Within r2SCAN molecular dynamics, the recoil ejection of TiH from the surface of H/TiN(100) at a coverage of 5.6 atoms/nm² on the initially bare surface (outward normal recoil of the whole TiH group, 4 Ti-N and 1 Ti-H bonds to the surface, Ti 2.19 Å below the highest atom, 0.71 nm² cell at 0 K) (remark: not checked against measurements) is found to have an outward kinetic energy left to the TiH once it has escaped (estimated after a recoil of 8.847 eV) of 0.49 eV and an outward kinetic energy left to the TiH once it has escaped (estimated after a recoil of 11.22 eV) of 2.90 eV.